With r2SCAN, we obtain for Ba3Ag2Au4 (C2/m) an absorptive part of the interband relative permittivity at 0.5 eV of 31, an absorptive part of the interband relative permittivity at 0.75 eV of 20, an absorptive part of the interband relative permittivity at 1 eV of 10, an absorptive part of the interband relative permittivity at 1.25 eV of 11, an absorptive part of the interband relative permittivity at 1.5 eV of 15 and an absorptive part of the interband relative permittivity at 2 eV of 12.
With r2SCAN, we obtain for Ag2Zn3 (I4/mmm) an absorptive part of the interband relative permittivity at 0.5 eV of 36, an absorptive part of the interband relative permittivity at 0.75 eV of 28, an absorptive part of the interband relative permittivity at 1 eV of 12, an absorptive part of the interband relative permittivity at 1.25 eV of 8.9, an absorptive part of the interband relative permittivity at 1.5 eV of 12 and an absorptive part of the interband relative permittivity at 2 eV of 16.
Calculations on Hf2Ru5InB2 (P4/mbm) with r2SCAN yield an absorptive part of the interband relative permittivity at 0.5 eV of 51, an absorptive part of the interband relative permittivity at 0.75 eV of 27, an absorptive part of the interband relative permittivity at 1 eV of 22, an absorptive part of the interband relative permittivity at 1.25 eV of 22, an absorptive part of the interband relative permittivity at 1.5 eV of 17 and an absorptive part of the interband relative permittivity at 2 eV of 16.
With r2SCAN, we obtain for TaCoRuIn (F-43m) an absorptive part of the interband relative permittivity at 3 eV of 31 and an absorptive part of the interband relative permittivity at 5 eV of 10.
Calculations on ZrCoIrAl (F-43m) with r2SCAN yield an absorptive part of the interband relative permittivity at 3 eV of 16 and an absorptive part of the interband relative permittivity at 5 eV of 13.
With r2SCAN, we obtain for BaCuMg2S4 (Cmcm) an absorptive part of the interband relative permittivity at 3 eV of 0.42 and an absorptive part of the interband relative permittivity at 5 eV of 6.2.
With r2SCAN, we obtain for ThAm2O6 (P-3m1) an absorptive part of the interband relative permittivity at 0.5 eV of 13, an absorptive part of the interband relative permittivity at 0.75 eV of 8.0, an absorptive part of the interband relative permittivity at 1 eV of 1.9, an absorptive part of the interband relative permittivity at 1.25 eV of 3.1, an absorptive part of the interband relative permittivity at 1.5 eV of 2.8 and an absorptive part of the interband relative permittivity at 2 eV of 0.89.
Calculations on CaPtAu (Imma) with r2SCAN yield an absorptive part of the interband relative permittivity at 3 eV of 9.2 and an absorptive part of the interband relative permittivity at 5 eV of 4.6.